* Rb2TaSBr5 (I4mm): HSE06 calculated band gap 2.77 eV
* ordered Mg0.5Hg0.5S (Pmc2_1), neutral Mg vacancy defect (VMg), 32-atom cell: PBEsol+D3(BJ) (remark: doubtful: the moment doesn't fit the electron count, so bands are partly filled on this k-mesh) total spin magnetic moment of the cell 1.698 μB, maximum local spin moment 0.266 μB
* ordered AlP0.5As0.5 (P-4m2), neutral As antisite on the P site (AsP), 32-atom cell: r2SCAN average nearest-neighbor outward relaxation at the defect site 0.061 Å, maximum atomic displacement in the host lattice 0.061 Å
* SrInClBr2 (P21/m), (010) surface, 9.4 Å film: PBEsol surface formation energy 0.20 J/m²
* WMoC (P-3m1), neutral C vacancy defect (VC), 24-atom cell: vdW-DF2 N(E) within ~0.4 eV of E_F 0.546 states/eV per atom
* η-AuSn4(100) surface (Ccce), 13.1 Å film: PBEsol (remark: doubtful: the k-mesh, or the interpolation on it, may be too coarse) N(E) within ~0.2 eV of E_F 0.525 states/eV per atom
* HfTi5Ga6 (Immm), neutral Hf-on-Ga antisite (next to 4 Ga, 2 Hf and 6 Ti), 36-atom cell, from the pure elements: HSE06 (remark: doubtful: it includes the strain energy of another functional's geometry) formation energy 2.12 eV
* ordered Ba0.5Ca0.5Te (R-3m): r2SCAN unit cell dimension a 4.750 Å, c-axis lattice parameter 23.36 Å, D_calc 4.721 g/cm³, ⟨d_NN⟩ 3.310 Å, average nearest-neighbor distance around Ca (CN = 6) 3.254 Å
* Ba2MgBi2 (Ibam): PBEsol formation energy per atom -0.85 eV/atom
* FeIr2Rh (Pmm2): rev-vdW-DF2 (remark: not the ground state) N(E) within ~0.2 eV of E_F 1.182 states/eV per atom, average Fermi velocity 3.391 10⁵ m/s, DOS spin polarization near E_F -9.36 %, maximum local spin moment 2.217 μB
* Hg10SSeTe8 (P1), Bi-on-Te substitution (BiTe) (site 7 of 8), 1 in 16: LDA (remark: doubtful: the moment doesn't fit the electron count, so bands are partly filled on this k-mesh) total spin magnetic moment of the cell 0.539 μB, maximum local spin moment 0.171 μB
* Cu2ZnSiSe4 (Pmn21), Te substituting for Se (site 3 of 3), 1 in 16: DD-r2SCANH calculated largest spacing between adjacent energy levels near the Fermi level 1.760 eV, calculated occupied-unoccupied gap 1.760 eV; vs lab value: undoped Cu2ZnSiSe4 (wurtz-stannite, Pmn21): band gap 2.15 eV (indirect, E perpendicular to c, extrapolated to 0 K)
* RhPtGe(110) surface (F-43m), 4.1 Å film: r2SCAN+SOC WF 5.11 eV
* La5AgZn4(110) surface (P4/mmm), 10.5 Å film: HSE12s (remark: doubtful: the cells may differ in a second way, such as a distortion that only some of them made, so their differences needn't come from the stated change) N(E) within ~0.2 eV of E_F 0.778 states/eV per atom
* AuAg3In(11-20) surface (R3m), 8.9 Å film: SevenNet-l3i5 (machine-learned potential) surface formation energy 0.59 J/m²
* CrCu7 (Fm-3m), Fe-on-Cr substitution (FeCr), 1 in 4: SevenNet-0 (machine-learned potential) energy of substitution 0.02 eV
* Ag2Ga2SO3 (C2): PBEsol formation energy per atom -1.03 eV/atom
* Ti3Pd2Al2 (R-3m), neutral Al vacancy, 28-atom cell, from the pure elements: r2SCAN+D3(BJ) (remark: doubtful: it includes the strain energy of another functional's geometry) formation energy 3.60 eV
* MnAl5 (P-62m), (10-10) surface, 4.0 Å film: LDA (remark: doubtful: it includes the strain energy of another functional's geometry) surface formation energy 1.56 J/m²
* RhCoCu2Al6(11-20) surface (P3m1), 8.1 Å film: PBEsol (remark: doubtful) N(E) within ~0.2 eV of E_F 0.472 states/eV per atom
* Hf2Ti2Te3S3Se2 (P1): LDA N(E) within ~0.4 eV of E_F 0.348 states/eV per atom
* Y5Rh2Pt (Fmmm), neutral Rh vacancy defect (VRh), 32-atom cell: HSE06 N(E) within ~0.4 eV of E_F 0.694 states/eV per atom
* sodium hexafluorotitanate (P-31m), neutral Na vacancy defect (VNa), 27-atom cell, from the pure elements: rMS-RPBEl (remark: doubtful: it includes the strain energy of another functional's geometry) formation energy 6.28 eV
* CaLa2Ir(11-20) surface (R-3m), 4.1 Å film: PBEsol WF 2.83 eV
* SrIn2P2 (R-3m), As substituting for P, 1 in 14: PBEsol calculated occupied-unoccupied gap 0.184 eV
* Ti3TaNb2Ru6 (P-3m1), neutral Ru vacancy (next to 4 Nb and 4 Ti), 36-atom cell: r2SCAN average nearest-neighbor outward relaxation at the defect site -0.081 Å, maximum atomic displacement in the host lattice 0.121 Å
* CuMnBiSe3(100) surface (P2_1/m), 15.1 Å film: r2SCAN (remark: not the ground state) ionization energy 4.47 eV
* Au2AgZn4 (R-3m), (0001) surface, 13.8 Å film: r2SCAN+SOC calculated band gap 0.00 eV
* AgH3NBr (P2_1/m), C-on-N substitution (CN), 1 in 12: PBEsol total spin magnetic moment of the cell 1 μB, maximum local spin moment 0.159 μB
* Ir2NiCu2Al5 (Amm2): TM N(E) within ~0.4 eV of E_F 0.290 states/eV per atom
* palladium silicide (P31m), Li-on-Pd substitution (LiPd) (4-fold site), 1 in 18: LDA (remark: doubtful: it includes the strain energy of another functional's geometry) energy of substitution 0.40 eV
* Ba2Ca2MnCoN4 (Cm): r2SCAN average volume per atom 19.5 Å³/atom